Calculated properties

| formula | space group | case | theory | remark | result | expt. |
|---|---|---|---|---|---|---|
| CaTi2O5 | Pmmn | electrons | r²SCAN + SOC | - | Seebeck coefficient α for a doping density of 1e+18/cm³ at 600 K -673 μV/K; Seebeck coefficient α for a doping density of 1e+19/cm³ at 600 K -474 μV/K; Seebeck coefficient α for a doping density of 1e+20/cm³ at 600 K -278 μV/K; Seebeck coefficient α for a doping density of 1e+21/cm³ at 600 K -94 μV/K | - |
| Sr<sub>4</sub>Mg<sub>6</sub>F<sub>19</sub> | I23, #197 | - | DFT (r2SCAN) | - | root-mean-square displacement of Sr along one axis at 0 K 0.046 angstrom; root-mean-square displacement of Mg along one axis at 0 K 0.051 angstrom; root-mean-square displacement of F along one axis at 0 K 0.066 angstrom | - |
| BiTiNbO<sub>6</sub> | P1, #1 | - | DFT (r2SCAN) | signs depend on the cell's orientation | EO coefficient r13 -3.86 pm/V; EO coefficient r42 -3.57 pm/V; EO coefficient r22 3.13 pm/V; EO coefficient r23 -2.73 pm/V; EO coefficient r32 2.38 pm/V; EO coefficient r63 2.25 pm/V | - |
| Ni2FeSe4 | C2/m | - | DFT (r2SCAN) | - | highest lattice vibrational frequency 232 1/cm; average phonon frequency 152 1/cm; Debye temperature from the mean lattice vibrational frequency 291 K; maximum phonon gap 0 1/cm; ZPVE 28.2 meV/atom; isochoric specific heat capacity (298 K) 0.340 J/(g K) | - |
| AgCuZnSnTe<sub>4</sub> | I-4, #82 | electrons in the conduction band | r²SCAN + SOC | The undoped crystal's own electrons and holes change the coefficient by 10 μV/K or more up to 10¹⁹ per cm³ at 300 K, up to 10²⁰ at 600 K and up to 10²⁰ at 900 K, and the second set's often at heavier doping and lower temperature too. Those values hang on the overlap, and on giving electrons and holes the same relaxation time. r2SCAN can close a real gap. HSE06 gives these bands a gap of 0.24 eV | Seebeck coefficient α for a doping density of 1e+18/cm³ at 600 K -26 μV/K; Seebeck coefficient α for a doping density of 1e+19/cm³ at 600 K -34 μV/K; Seebeck coefficient α for a doping density of 1e+20/cm³ at 600 K -77 μV/K; Seebeck coefficient α for a doping density of 1e+21/cm³ at 600 K -48 μV/K | - |
| Ag<sub>2</sub>HgSiTe<sub>4</sub> | I-42m, #121 | - | r²SCAN+rVV10 | - | u<sub>rms</sub> of Te along c at 298 K 0.140 angstrom; Te RMS displacement ⊥ c at 298 K 0.145 angstrom | - |
| KFeS<sub>2</sub> | C2/c, #15 | - | DFT (r2SCAN) | - | theoretical electronic band gap 1.3 eV | band gap 0.35 eV |
| Al<sub>11</sub>O<sub>15</sub>N | P1, #1 | - | hybrid DFT (HSE06) | - | electronic contribution to the dielectric constant 3.05; RI 1.75; optical birefringence 0.013; sub-gap reflectivity R 0.074; electronic dipole polarizability 24.0 Å³ per formula unit | - |